r2SCAN+rVV10 predicts that HfZrSnO₆ in P3m1 (at 15 GPa) has a hole effective mass (harmonic mean over directions) of 0.956 m0. PBEsol predicts that TiSnSi2O8 in Pmmm has a hole effective mass (harmonic mean over directions) of 1.648 m0, a Hill shear modulus of 127.1 GPa, an aggregate Young's modulus Y (VRH) of 324.0 GPa, a Poisson's ratio from the Hill-averaged bulk and shear moduli of 0.275 and an aggregate compressional wave velocity VP of 9.014 km s⁻¹. PW91 gives MgZnSe₂ in R3m a hole effective mass (harmonic mean over directions) of 0.319 m0. PBE predicts that BiAlO₃ in R3m (-2% biaxial strain in the (0001) plane) has a hole effective mass (harmonic mean over directions) of 1.411 m0, an energy difference ΔE with respect to the unstrained lattice of 11.20 meV/atom and an average in-plane stress (σxx + σyy)/2 (tensile > 0) of -7.676 GPa. PBEsol gives Hf₃ZrO₈ in Amm2 (remark: doubtful) a hole effective mass (harmonic mean over directions) of 1.337 m0. PBE predicts that Sr₂HfTiO₆ in Amm2 (-2% uniaxial strain along [010]) (remark: doubtful) has a hole effective mass (harmonic mean over directions) of 1.536 m0. WC gives PbFBr in P4/nmm (on the lattice of PbFCl) a hole effective mass (harmonic mean over directions) of 0.949 m0. PBE predicts that HfZr3O8 in Cmmm has a hole effective mass (harmonic mean over directions) of 2.036 m0. r2SCAN predicts that Hf3N2O3 in Cmcm (+2.25% uniaxial strain along [001]) has a hole effective mass (harmonic mean over directions) of 0.959 m0 and a tension-positive uniaxial stress of 5.996 GPa. PBEsol predicts that LuGa₂AlS₆ in R3 (+4.5% biaxial strain in the (0001) plane, other dimensions held) has a hole effective mass (harmonic mean over directions) of 0.567 m0, an energy difference ΔE with respect to the unstrained lattice of 46.22 meV/atom and an average in-plane stress (σxx + σyy)/2 (tensile > 0) of 7.854 GPa. PBE+D3 gives Cd₄Zn₂S₃Se₃ in P3m1 a hole effective mass (harmonic mean over directions) of 0.301 m0. r2SCAN+rVV10 gives Mo₂S₃Se in Pmm2 (+3.6% biaxial strain in the (010) plane) (remark: doubtful: the gap is so narrow that the bands may be inverted) a hole effective mass (harmonic mean over directions) of 0.596 m0. LDA gives ScB₇N₈ in Cm (remark: doubtful) a hole effective mass (harmonic mean over directions) of 1.620 m0. PBEsol gives InGaAlP3 in Cm (-0.5% uniaxial strain along [010]) a hole effective mass (harmonic mean over directions) of 0.245 m0, an energy difference ΔE with respect to the unstrained lattice of 0.206 meV/atom and a tension-positive uniaxial stress of -0.574 GPa. LDA gives GeSiS2Se2 in P1 (P1 order with 58% unlike pairs) (remark: doubtful) a hole effective mass (harmonic mean over directions) of 1.112 m0. PBEsol gives elpasolite cesium silver indium chloride (+4.5% biaxial strain in the (001) plane) (remark: doubtful) a hole effective mass (harmonic mean over directions) of 0.786 m0.